Computed values

compound  space group  functional  calculated Eg [eV]
MgZn5STe3Se2  Pm  M08-HX  4.26
LiBrF6  No. 166  PBE0  5.37
In7NAs3Bi3  No. 160  PBEsol  0.00
rock-salt MgS  -  GW (G₀W₀@PBE)  4.22